Simulation summary

Calculations on Pt(100) deposited on Sm2O2S(0001), coincidence cell 2 with r2SCAN+rVV10 with HSE06 band edges (remark: this method failed a lab check: a barrier's change between two metals on one substrate; 4f levels left out) yield an n-type Schottky barrier height of 1.91 eV and a p-type Schottky barrier height of 2.03 eV.
With DFT-r2SCAN, we obtain for Ti4Be2O (#227) a formation energy per atom of -0.9 eV per atom.
With r2SCAN+rVV10, we obtain for Pm-3m SrMg(110) on Fm-3m SrF2(111), fit 4 a minimum distance across the interface d_min of 2.19 Å and an interface dipole of 1.01 eV.
Calculations on the In0.625Al0.1875Ga0.1875As/Al0.75In0.25As heterojunction on a (001) InP substrate with HSE06 + SOC yield a conduction band lineup (second layer measured from the first layer) of 0.668 eV, a valence band lineup (first layer measured from the second layer) of 0.229 eV, a theoretical bandgap of the first layer of 0.856 eV and a theoretical bandgap of the second layer of 1.75 eV.
Calculations on P21/c HfO2(11-1) on Cmc21 Ag2GeS3(100) with r2SCAN+rVV10 yield a separation work of 0.401 J/m², a minimum distance across the interface d_min of 2.31 Å and an interface dipole of -0.237 eV.
With r2SCAN+rVV10, we obtain for a ZnO(0001)B/Li2O(111) junction, coincidence cell 2 a separation work of 1.67 J/m², a minimum distance across the interface d_min of 1.83 Å and an interface dipole of -0.466 eV.
With r2SCAN+rVV10 with HSE06 band edges, we obtain for a MgBr2(0001)/hexagonal MoS2(0001) stack a valence band lineup (film measured from the substrate) of -2.10 eV and a conduction band lineup (film measured from the substrate) of 1.91 eV.
With r2SCAN+rVV10, we obtain for R-3m LaSb5O12(10-11) on P63/mmc InSe(0001) a separation work of 0.193 J/m², a minimum distance across the interface d_min of 3.06 Å and an interface dipole of 0.115 eV.
With r2SCAN+rVV10 with HSE06 band edges, we obtain for a KBr(110)/GaP(110) stack a valence band lineup (film measured from the substrate) of -2.93 eV and a conduction band lineup (film measured from the substrate) of 0.374 eV.
Calculations on a hexagonal C(0001)/SnO2(110) junction, coincidence cell 2 with r2SCAN+rVV10 (remark: this method failed a lab check: work of separation) yield a separation work of 0.389 J/m².
Calculations on Bi(0001) deposited on CdF2(111) with r2SCAN+rVV10 with HSE06 band edges (remark: this method failed a lab check: a barrier's change between two metals on one substrate) yield an n-type Schottky barrier height of 0.343 eV and a p-type Schottky barrier height of 4.88 eV.
Calculations on P63/mcm Ti5Si3(0001) on P42/nmc HfO2(101) with r2SCAN+rVV10 (remark: this method failed a lab check: work of separation) yield a separation work of 2.03 J/m².